Task: estimate the r2SCAN on HSE06 geometries result for Ca incorporated on the Al sublattice paired with Ga incorporated on the Al sublattice in wurtzite AlN (charge 0, spin 1/2, about C1 symmetry, nucleus: Ga with 4 N at 1.91 to 1.95 Å, part of the defect, 1.95 Å from the atom with the most spin).
Answer: ⁶⁹Ga quadrupolar coupling constant CQ 18.1 MHz and N↑ − N↓ in the atom's Voronoi cell -0.008 electrons

Task: estimate the DD-PBE0 on HSE06 geometries result for Cd incorporated on the Ga sublattice paired with In incorporated on the Ga sublattice in α-GaN (charge 0, spin 1/2, about Cs symmetry, nucleus: Ga with 4 N at 1.94 to 1.95 Å, 4.36 Å from the atom with the most spin, mean of 2 alike).
Answer: ⁶⁹Ga quadrupolar coupling constant CQ 2.45 MHz and N↑ − N↓ in the atom's Voronoi cell 0.000 electrons

Q: What does PBEsol on HSE06 geometries give for F incorporated on the O sublattice paired with Li incorporated on the Ga sublattice in monoclinic Ga₂O₃ (charge +2, spin 3/2, on the Ga site with 4 O at a mean 1.84 Å and the O site with 4 Ga at a mean 2.01 Å, about Cs symmetry, nucleus: Ga with 6 O at 1.93 to 2.06 Å, 2.02 Å from the atom with the most spin, mean of 2 alike) (remark: the ground state is unsure)?
A: The ⁶⁹Ga quadrupolar coupling constant CQ is 10.9 MHz and the N↑ − N↓ in the atom's Voronoi cell is -0.007 electrons.

Q: What does PBEsol on HSE06 geometries give for C incorporated on the Al sublattice paired with Ga incorporated on the Al sublattice in sapphire (Al₂O₃) (charge +3, spin 1, about C1 symmetry, nucleus: Ga with 5 O at 1.84 to 2.11 Å, part of the defect, 3.36 Å from the atom with the most spin)?
A: The ⁶⁹Ga quadrupolar coupling constant CQ is 26.6 MHz and the N↑ − N↓ in the atom's Voronoi cell is 0.001 electrons.

Q: What does HSE give for Ga on Si's site next to interstitial Cu in alpha-quartz SiO2 (P3221) (charge +1, spin 1/2, about C1 symmetry, nucleus: Ga with 4 O at 1.74 to 1.91 Å, part of the defect, 2.8 Å from the atom with the most spin) (remark: the sign means little, as η is near 1)?
A: The ⁶⁹Ga quadrupolar coupling constant CQ is 49.2 MHz and the asymmetry of the EFG tensor is 0.97.

Task: estimate the HSE result for Ga incorporated on the Zr sublattice in monoclinic ZrO₂ (charge 0, spin 1/2, about C1 symmetry, nucleus: Ga with 6 O at 1.91 to 2.16 Å, part of the defect, 2.16 Å from the atom with the most spin) (remark: a lower, rearranged state exists).
Answer: ⁶⁹Ga quadrupolar coupling constant CQ 24.3 MHz, asymmetry of the EFG tensor 0.42, N↑ − N↓ in the atom's Voronoi cell -0.007 electrons, site-projected net spin of s character (PAW sphere) -0.002 electrons, local p-channel spin population (PAW-sphere projection) -0.005 electrons and atomic d spin population ρd (PAW sphere) -0.001 electrons

Task: estimate the PBEsol on HSE06 geometries result for Ga incorporated on the Hf sublattice paired with W incorporated on the Hf sublattice in HfZrO₄ (Pc) (polar orthorhombic phase, Hf and Zr in alternate (001) planes, charge -1, spin 1, about C1 symmetry, nucleus: Ga with 5 O at 1.94 to 2.09 Å, part of the defect, 3.65 Å from the atom with the most spin).
Answer: ⁶⁹Ga quadrupolar coupling constant CQ 8.64 MHz and N↑ − N↓ in the atom's Voronoi cell 0.011 electrons

Q: What does PBEsol on HSE06 geometries give for Ga on Si's site next to Si on C's site in 4H-SiC (P63mc) (4H polytype, charge 0, spin 1/2, on the hexagonal site of Si and the quasi-cubic site of C, about Cs symmetry, nucleus: Ga with 3 C at 1.95 to 1.96 Å and 1 Si at 2.29 Å, part of the defect, 2.29 Å from the atom with the most spin) (remark: a mean over unlike nuclei or directions)?
A: The ⁶⁹Ga quadrupolar coupling constant CQ is 43.9 MHz and the N↑ − N↓ in the atom's Voronoi cell is 0.140 electrons.

Task: estimate the HSE result for Ir incorporated on the Ga sublattice in InGaZnO₄ (P2/m) (Ga and Zn ordered in rows, charge 0, spin 1, about Cs symmetry, nucleus: Ga with 5 O at 1.91 to 2.04 Å, 3.12 Å from the atom with the most spin).
Answer: ⁶⁹Ga quadrupolar coupling constant CQ 11.2 MHz, asymmetry of the EFG tensor 0.32, N↑ − N↓ in the atom's Voronoi cell -0.002 electrons, site-projected net spin of s character (PAW sphere) -0.002 electrons and local p-channel spin population (PAW-sphere projection) -0.001 electrons